First-principles data

Compound, Theory, Remark, Result
tetragonal Ba₃In₂O₆(001)/tetragonal Ba₂ZnN₂(001) interface, r2SCAN+rVV10, -, interfacial work of separation 1.55 J/m^2; shortest interatomic distance across the interface 2.46 Å; interface dipole Δ 1.31 eV
bilayer with antimonene on top of BiClTe, r2SCAN+rVV10, -, areal binding energy 11.4 meV Å⁻²; d_int 3.76 Å; interface dipole Δ 0.00657 eV
Pmmn RuB2(110) on Pnma LaInO3(100), r2SCAN+rVV10, -, shortest interatomic distance across the interface 1.43 Å; interface dipole Δ 1.59 eV
bilayer with CdBr₂ on top of PbBi₂Te₄, r2SCAN+rVV10 with HSE06 band edges, -, band offset CBM(top layer) − CBM(bottom layer) 1.44 eV
P-3m1 HfS2(0001) on Fm-3m Rb2Se(111), r2SCAN+rVV10, -, interfacial work of separation 0.275 J/m^2; shortest interatomic distance across the interface 3.23 Å; interface dipole Δ 2.11 eV
rhombohedral CdCN₂(011̄2)/cubic ZnS(100) interface, r2SCAN+rVV10, -, interfacial work of separation 0.698 J/m^2; shortest interatomic distance across the interface 2.07 Å; interface dipole Δ -0.981 eV
tetragonal V₃B₂(100)/cubic SrTiO₃(110) interface, r2SCAN+rVV10, this method failed a lab check: work of separation, interfacial work of separation 2.84 J/m^2
"hexagonal Li₃As(101̄1)/cubic GaN(100) interface, coincidence cell 2", r2SCAN+rVV10, -, interfacial work of separation 2.56 J/m^2; shortest interatomic distance across the interface 1.84 Å; interface dipole Δ -1.57 eV